The (0001) facet of GaNi2Si3 (space group #160) (slab: large) was studied in RPBE, where its adsorption energy of H by RPBE equals -0.14 eV, its adsorption energy of CO by RPBE equals -0.42 eV and its adsorption energy of H less that of CO by RPBE equals 0.28 eV.
Ga7Cu2Co (space group #128) (slab: large) was studied in RPBE (remark: −0.04 eV on another face), where its adsorption energy of H by RPBE equals -0.41 eV.
Within RPBE, the (100) facet of RuCo (space group #51) is found to have an adsorption energy of H by RPBE of -0.45 eV.
Within RPBE, the (101) surface of Na3PtAg2Sn3 (space group Pnma) (remark: relaxed again to a volume 8% larger than its try's) is found to have an adsorption energy of H by RPBE of -0.16 eV, an adsorption energy of CH3 by RPBE of 0.81 eV and an adsorption energy of H less that of CH3 by RPBE of -0.97 eV.
Within RPBE, the (100) facet of irarsite (IrAsS) (space group #198) is found to have an adsorption energy of H by RPBE of -0.37 eV.
Within RPBE, the (010) facet of Ti2BO (space group #63) (slab: large) is found to have an adsorption energy of H by RPBE of 0.21 eV.
The (100) surface of NiRh2S4 (space group Fd-3m) was studied in RPBE, where its adsorption energy of H by RPBE equals -0.16 eV, its adsorption energy of CO by RPBE equals -1.08 eV and its adsorption energy of H less that of CO by RPBE equals 0.92 eV.
Within RPBE, the (0001) facet of Cu15Y2 (space group #166) (slab: large) is found to have an adsorption energy of H by RPBE of 0.10 eV, an adsorption energy of S by RPBE of -0.78 eV and an adsorption energy of H less that of S by RPBE of 0.88 eV.
The (103) facet of Ni2MgAs2 (space group #139) was studied in RPBE, where its adsorption energy of H by RPBE equals 0.40 eV.
Within RPBE, the (111) facet of antifluorite dimagnesium stannide is found to have an adsorption energy of H by RPBE of 0.83 eV, an adsorption energy of S by RPBE of -0.58 eV and an adsorption energy of H less that of S by RPBE of 1.41 eV.
Within RPBE, the (10-1) facet of SnCaK2O4 (space group #13) is found to have an adsorption energy of H by RPBE of -0.08 eV.
Within RPBE, the (102) surface of UTiNi2H6 (space group Amm2) is found to have an adsorption energy of H by RPBE of -0.81 eV, an adsorption energy of N by RPBE of -1.59 eV and an adsorption energy of H less that of N by RPBE of 0.78 eV.
The (11-21) facet of NiMnAs (space group #189) (slab: large) was studied in RPBE, where its adsorption energy of H by RPBE equals -0.41 eV.
The (001) facet of SnAuPt4CoCa (space group #59) was studied in RPBE, where its adsorption energy of H by RPBE equals -0.47 eV, its adsorption energy of OH by RPBE equals -0.44 eV and its adsorption energy of H less that of OH by RPBE equals -0.03 eV.
Within RPBE, the (001) facet of AuMnMgTe6 (space group #29) (slab: large) is found to have an adsorption energy of H by RPBE of 0.64 eV, an adsorption energy of CO by RPBE of -0.39 eV and an adsorption energy of H less that of CO by RPBE of 1.03 eV.
The (210) facet of RhCoGe2 (space group #14) was studied in RPBE, where its adsorption energy of H by RPBE equals -0.23 eV, its adsorption energy of S by RPBE equals -0.75 eV and its adsorption energy of H less that of S by RPBE equals 0.52 eV.
Within RPBE, the (010) facet of Ni11Mo3C2 (space group #65) (slab: large) is found to have an adsorption energy of H by RPBE of -0.20 eV, an adsorption energy of CO by RPBE of -0.64 eV and an adsorption energy of H less that of CO by RPBE of 0.44 eV.
Within RPBE, the (100) facet of CoLaGe3 (space group #107) is found to have an adsorption energy of H by RPBE of -0.26 eV.
The (111) surface of L12 Ni3Ge (space group Pm-3m) (slab: large) was studied in RPBE, where its adsorption energy of H by RPBE equals -0.78 eV, its adsorption energy of Cl by RPBE equals -1.18 eV and its adsorption energy of H less that of Cl by RPBE equals 0.39 eV.
Within RPBE, the (211) facet of Bi6Rh6NiMg4 (space group #229) (slab: large) is found to have an adsorption energy of H by RPBE of -0.43 eV, an adsorption energy of S by RPBE of -1.75 eV and an adsorption energy of H less that of S by RPBE of 1.31 eV.
Within RPBE, the (301) facet of Pt5Ni4 (space group #139) (slab: large) is found to have an adsorption energy of H by RPBE of -0.38 eV, an adsorption energy of O by RPBE of 0.85 eV and an adsorption energy of H less that of O by RPBE of -1.23 eV.
The (20-21) facet of PbPd5 (space group #164) (slab: large) was studied in RPBE, where its adsorption energy of H by RPBE equals -0.48 eV, its adsorption energy of S by RPBE equals -1.41 eV and its adsorption energy of H less that of S by RPBE equals 0.93 eV.
The (001) facet of La5Sb2Te2 (space group #139) (slab: large) was studied in RPBE, where its adsorption energy of H by RPBE equals 0.18 eV, its adsorption energy of CO by RPBE equals -0.45 eV and its adsorption energy of H less that of CO by RPBE equals 0.62 eV.
The (01-18) facet of Ti2HfScN4 (space group #166) (slab: large) was studied in RPBE, where its adsorption energy of H by RPBE equals -0.26 eV.
The (100) facet of pyrite-type rhodium ditelluride was studied in RPBE, where its adsorption energy of H by RPBE equals -0.05 eV.
Within RPBE, the (010) surface of K16Zn8OTe15 (space group Pmn21) (remark: relaxed again to a volume 13% larger than its try's) is found to have an adsorption energy of H by RPBE of 1.34 eV.
The (0001) facet of Al4Ni14Co26PrLiB12 (space group #160) was studied in RPBE, where its adsorption energy of H by RPBE equals -0.60 eV.
The (001) surface of RhIr3GaGe3 (space group Pm) was studied in RPBE, where its adsorption energy of H by RPBE equals -0.55 eV, its adsorption energy of OH by RPBE equals -0.17 eV and its adsorption energy of H less that of OH by RPBE equals -0.39 eV.
The (131) facet of CrNi4LiO6 (space group #12) was studied in RPBE, where its adsorption energy of H by RPBE equals 0.25 eV.
The (111) facet of C15b Ni4MgCa was studied in RPBE, where its adsorption energy of H by RPBE equals -0.69 eV, its adsorption energy of N by RPBE equals -0.96 eV and its adsorption energy of H less that of N by RPBE equals 0.27 eV.
Within RPBE, the (24-1) facet of Mo15N16 (space group #8) is found to have an adsorption energy of H by RPBE of -0.61 eV, an adsorption energy of N by RPBE of -0.45 eV and an adsorption energy of H less that of N by RPBE of -0.15 eV.
Within RPBE, the (001) facet of Td-tungsten(IV) telluride is found to have an adsorption energy of H by RPBE of 0.89 eV.